Simulation summary

VRh$_2$Zn (P4/mmm, tetragonal) | DFT (r2SCAN) | mean Bader basin volume (V) 9.4 Å³ | mean Bader basin volume (Rh) 16.9 Å³ | mean Bader basin volume (Zn) 10.8 Å³
Ag2Au2Zn3 (C2/m) | DFT (r2SCAN) | mean Bader basin volume (Ag) 16.5 Å³ | mean Bader basin volume (Au) 20.6 Å³ | mean Bader basin volume (Zn) 12.5 Å³
Sc$_6$Mg$_2$N (Fm$\bar{3}$m, cubic) | DFT (r2SCAN) | mean Bader basin volume (Sc) 18.3 Å³ | mean Bader basin volume (Mg) 20.9 Å³ | mean Bader basin volume (N) 16.0 Å³
Ca$_2$CuZn (Amm2, orthorhombic) | DFT (r2SCAN) | mean Bader basin volume (Ca) 16.8 Å³ | mean Bader basin volume (Cu) 32.9 Å³ | mean Bader basin volume (Zn) 33.5 Å³
Pd$_6$Sb$_2$As (P$\bar{6}$2m, hexagonal) | DFT (r2SCAN) | mean Bader basin volume (Pd) 16.6 Å³ | mean Bader basin volume (Sb) 17.9 Å³ | mean Bader basin volume (As) 15.0 Å³
K$_2$UB$_2$O$_7$ (C2/c, monoclinic) | DFT (r2SCAN) | mean Bader basin volume (K) 19.6 Å³ | mean Bader basin volume (U) 14.7 Å³ | mean Bader basin volume (B) 1.7 Å³ | mean Bader basin volume (O) 17.1 Å³
Sc$_5$Bi$_2$As (Pnma, orthorhombic) | DFT (r2SCAN) | mean Bader basin volume (Sc) 14.4 Å³ | mean Bader basin volume (Bi) 39.2 Å³ | mean Bader basin volume (As) 33.2 Å³
LaAg$_2$GaSn (P4/nmm, tetragonal) | DFT (r2SCAN) | mean Bader basin volume (La) 24.3 Å³ | mean Bader basin volume (Ag) 22.5 Å³ | mean Bader basin volume (Ga) 19.0 Å³ | mean Bader basin volume (Sn) 26.1 Å³